Computed values

formula  space group  method  net magnetic moment μ [μB/atom]
La$_2$PdRhO$_6$  No. 12  r2SCAN meta-GGA  0.00
TlCdMnCl$_5$  No. 15  r2SCAN+U+rVV10  0.00
Ti$_2$SbSe$_6$  No. 12  r2SCAN+rVV10  0.00
Zn$_2$TiWO$_6$  No. 146  r2SCAN+U  0.00
C$_{22}$H$_{20}$Mn$_2$N$_4$O$_{12}$P$_2$  No. 2  r2SCAN+rVV10  0.00
K$_2$AmP$_4$O$_{12}$  No. 82  r2SCAN meta-GGA  0.37
Ra$_3$Np$_2$N$_6$  No. 139  r2SCAN meta-GGA  0.00
AgFe$_3$(SO$_4$)$_2$(OH)$_6$  No. 166  r2SCAN+U  0.00
WCo5  P-62m  r2SCAN meta-GGA  1.07
La$_3$AlTiSe$_7$  No. 173  r2SCAN+rVV10  0.17
AgAlCr$_4$Te$_8$  No. 216  r2SCAN+rVV10  0.86
Nb$_2$VSn  No. 40  r2SCAN meta-GGA  0.00
ScMnCu4In2  P4/mmm  r2SCAN meta-GGA  0.50
MnPtAuZn  No. 99  r2SCAN meta-GGA  0.00
LaYCo  No. 8  r2SCAN meta-GGA  0.00
Hf$_2$Ti$_3$Sn  No. 69  r2SCAN meta-GGA  0.00
La2MgMnO6  R-3  r2SCAN+U  0.00
Ba$_4$TaP$_4$  No. 137  r2SCAN+rVV10  0.11
Cs2KEuF6  P-1  r2SCAN meta-GGA  0.60
Hf$_4$Fe$_4$Ge$_7$  No. 139  r2SCAN meta-GGA  0.00
Y12Ru6In  Im-3  r2SCAN meta-GGA  0.10
Sc$_4$CoBi  No. 15  r2SCAN meta-GGA  0.04
Mn7CrO16  P2/m  r2SCAN+U  0.96
PbPdBr$_5$  No. 15  r2SCAN+rVV10  0.00